Computed values

1. MgNiP in P4/nmm: HSE (remark: doubtful: it includes the strain energy of another functional's geometry) heat of formation -0.64 eV atom⁻¹
2. CaNiGe in P4/nmm: r²SCAN heat of formation -0.56 eV atom⁻¹